{"compound": "cubic Cd₆SnSiNF", "space_group": "F4̄3m", "system": "lattice fixed to that of Ca₆SnSiNF", "method": "DFT-HSE06", "calculated band-gap energy [eV]": 0.0}
{"compound": "tetragonal Cu₃In₂Sb", "space_group": "P4/mmm", "method": "DFT-HSE06", "calculated band-gap energy [eV]": 0.0}
{"compound": "cubic STO", "method": "GW (G₀W₀@PBE)", "calculated band-gap energy [eV]": 3.3, "experiment": "band gap 3.2 eV (298 K)"}
{"compound": "tetragonal LuAgS₂", "space_group": "I4₁md", "method": "DFT-HSE06", "calculated band-gap energy [eV]": 2.0}
{"compound": "scheelite-type NaO₄I", "space_group": "I4₁/a", "method": "DFT-PBEsol", "calculated band-gap energy [eV]": 1.8}
{"compound": "CsLaSTe", "space_group": "R3m", "system": "-3.6% biaxial strain in the (0001) plane", "method": "AM05", "calculated band-gap energy [eV]": 1.3}
{"compound": "post-perovskite magnesium metasilicate", "method": "DFT-HSE06", "calculated band-gap energy [eV]": 7.0, "experiment": "MgSiO3 (enstatite, Pbca): band gap 8.8 eV (300 K, normal-incidence specular reflectance)"}
{"compound": "hexagonal tantalum diboride (TaB₂)", "space_group": "P6/mmm", "system": "lattice fixed to that of CrB₂", "method": "DFT (LDA)", "calculated band-gap energy [eV]": 0.0, "experiment": "unstrained TaB2 (phase not stated): band gap 0 eV (metallic, no gap)"}
{"compound": "triclinic C₆H₁₂N₂PdS₄", "space_group": "P1̄", "system": "biaxially strained by -1% in the (100) plane", "method": "HSE06+D3", "calculated band-gap energy [eV]": 3.4}
{"compound": "orthorhombic TaCu₆Al₅", "space_group": "Cmmm", "system": "biaxially strained by +2.4% in the (001) plane", "method": "mBEEF", "calculated band-gap energy [eV]": 0.0}
{"compound": "cubic Ir₃GaC", "space_group": "Pm3̄m", "method": "WC", "calculated band-gap energy [eV]": 0.0}
{"compound": "orthorhombic Cd₂ZnSSe₂", "space_group": "Cmc2₁", "method": "DFT-r2SCAN", "calculated band-gap energy [eV]": 1.5}
{"compound": "SrGa2As2", "space_group": "P63/mmc", "method": "evGW0@r2SCAN", "calculated band-gap energy [eV]": 0.5}
{"compound": "tetragonal Ta₄Rh", "space_group": "I4/m", "method": "PBEsol+DMFT", "calculated band-gap energy [eV]": 0.0}
{"compound": "monoclinic Sr₄BiBr₅", "space_group": "C2/m", "method": "DD-r2SCANH", "calculated band-gap energy [eV]": 2.7}
{"compound": "B19 TiPd", "system": "uniaxially strained by +1% along [001]", "method": "DFT-HSE06", "calculated band-gap energy [eV]": 0.0}
{"compound": "hexagonal TiMnInC", "space_group": "P6₃mc", "method": "r2SCAN+rVV10", "calculated band-gap energy [eV]": 0.0}
{"compound": "monoclinic Pb₂CuWO₆", "space_group": "C2/m", "method": "DFT-HSE06", "calculated band-gap energy [eV]": 2.5}
{"compound": "Pt3O8", "space_group": "R-3", "method": "DFT-HSE06", "calculated band-gap energy [eV]": 0.0}
{"compound": "orthorhombic Rb₄O₈ICl₃", "space_group": "Imm2", "system": "uniaxially strained by +1% along [010]", "method": "DFT-HSE06", "calculated band-gap energy [eV]": 3.1}
{"compound": "monoclinic AgP₂VS₆", "space_group": "P2/c", "method": "DFT (LDA)", "calculated band-gap energy [eV]": 0.0}
{"compound": "Sr2ScRuO6", "space_group": "Fm-3m", "method": "DFT-HSE06", "remark": "not the ground state", "calculated band-gap energy [eV]": 1.9}
{"compound": "trigonal RuTi₂O₆", "space_group": "P312", "method": "DFT-r2SCAN", "calculated band-gap energy [eV]": 0.0}
{"compound": "Ga4AlBAs6", "space_group": "P3m1", "system": "+2% biaxial strain in the (11-20) plane, other dimensions held", "method": "r2SCAN0", "calculated band-gap energy [eV]": 1.4}